Within DFT-r2SCAN, S at the Σ13 (510) symmetric tilt grain boundary about [001] in bcc Mo (substituted for Mo where the boundary is most open, one solute atom per 0.76 nm² of grain boundary) (remark: this method missed its lab check) is found to have a segregation energy from a substitutional site in bulk Mo (negative if bound) of -0.47 eV. Within CCSD(T)//ωB97X-D3(BJ), the gas-phase EI fragmentation PHF₂ + e⁻ → [PF₂]⁺ + H + 2e⁻ (remark: not checked against measurements) is found to have a thermochemical threshold energy at 0 K of 12.00 eV. Within rev-vdW-DF2, the band of the bend of OH bonded to Si (the lower in wavenumber of 2 such; one mode per cell) at the reacting site after the step O-SiHCl2* + H2O → O-SiHCl(OH)* + HCl (earlier: SiHCl3 binds at O-H and loses Cl as HCl) on amorphous SiO2 with 4.1 OH per nm² (1.5 nm² cell) (remark: such values missed their lab check in r2SCAN+rVV10; one small patch, and a learned potential made the glass; the product may have lower forms) is found to have a harmonic wavenumber of 1095 cm-1. the gas-phase EI fragmentation HfBr₄ + e⁻ → [HfBr₃]⁺ + Br + 2e⁻ was studied in r2SCAN-D4//ωB97X-D3(BJ) (remark: not checked against measurements), where its thermochemical threshold energy at 0 K equals 12.14 eV. Y,F-codoped t-ZrO₂ (P42/nmc) with 3.12% Y on the cation sublattice and 1.56% F on the anion sublattice (0 GPa, Zr₃₁YO₆₃F quasirandom supercell, single configuration) was studied in r2SCAN+rVV10 (remark: this method missed its lab check), where its mean static permittivity (at fixed strain) equals 48.5, its lowest principal static permittivity (at fixed strain) equals 18.4, its middle principal static permittivity (at fixed strain) equals 61.5 and its highest principal static permittivity (at fixed strain) equals 65.4. an isolated neutral Zn–Nb atom pair (zinc projectile, niobium target at rest, energies in the laboratory system, classical scattering by the repulsive branch of the lowest state identified) was studied in scalar-relativistic r2SCAN (remark: not checked against measurements), where its nuclear stopping cross section (at 170 eV) equals 339 eV Å², its nuclear stopping cross section (at 511 eV) equals 627 eV Å², its nuclear stopping cross section (at 1704 eV) equals 1160 eV Å² and its nuclear stopping cross section (at 5111 eV) equals 1870 eV Å². Within HSE06-D3(BJ)//r2SCAN+rVV10, the reaction N-H* + Hf(NO3)4 → N-Hf(NO3)3* + HNO3 on OH/NH-covered β-Si₃N₄(0001), with 6.0 OH nm⁻² and 6.0 NH nm⁻² (surface cell area 1.50 nm²) (remark: not checked against measurements; other bonds change too; the slab has a lower form) is found to have a reaction energy (from the separated reactants to the adsorbed products) of -0.05 eV, a reaction energy (from the separated reactants to the separated products) of 0.49 eV and a desorption energy of the gaseous product of 0.54 eV. monoclinic P21/c HfO₂ doped with 6.25% Si on the cation sites (in-plane cell vectors of the polar phase's (001) plane scaled by -3% biaxial strain, own orientation of lowest energy, one special quasi-random Hf₃₀Si₂O₆₄ cell) was studied in DFT-r2SCAN (remark: not checked against measurements), where its computed band gap (counting any defect levels) equals 4.40 eV.